Within DFT (r2SCAN), the recoil ejection of SiCl from the surface of Si(111), with one Cl on each top Si atom (kick along the outward normal to the group SiCl as a whole, which has 3 Si-Si bonds to the surface and whose Si lies 2.06 Å below the highest atom, 1.15 nm² cell at 0 K) (remark: Bader's method divides the host's own bonds unreliably) is found to have a Bader charge on the kicked Si atom before the kick of 0.76 e and an avg. Bader charge (bonded Si neighbors, pre-kick) of 0.01 e.

Within DFT (r2SCAN), the recoil ejection of SiCl from the surface of slab of Si0.5Ge0.5(100)-(2×1) with one Cl at each end of every surface dimer (kick along the outward normal to the group SiCl as a whole, which has 1 Si-Si and 2 Si-Ge bonds to the surface and whose Si lies 2.05 Å below the highest atom, 1.22 nm² cell at 0 K) (remark: Bader's method divides the host's own bonds unreliably) is found to have a Bader charge on the kicked Si atom before the kick of 0.90 e, an avg. Bader charge (bonded Ge neighbors, pre-kick) of 0.10 e and an avg. Bader charge (bonded Si neighbors, pre-kick) of 0.09 e.